DFT results

Compound	Space group	Method	Result
Pnnm FeP2(101) on F-43m InP(110), fit 2	-	r2SCAN+rVV10 with HSE06 band edges	hole barrier from FeP2 into InP -0.0731 eV; electron barrier from InP into FeP2 0.159 eV
GdVO4	I41/amd	r2SCAN	max. atomic moment 6.88 Bohr magnetons; spontaneous magnetization 0.00 T; E(lowest non-FM order) − E(FM) -1 meV per magnetic atom
Bi2O2Se(103) [I4/mmm] covered by InGaAs2(112) [P-4m2] [zincblende (110)]	-	r2SCAN+rVV10	ideal work of separation 0.860 J m⁻²; shortest distance across the interface 1.90 angstrom; interface dipole potential step ΔV 0.334 eV
InSb(111)A [F-43m] covered by Ti2AlC(0001) [P63/mmc]	-	r2SCAN+rVV10	shortest distance across the interface 2.82 angstrom; interface dipole potential step ΔV 0.483 eV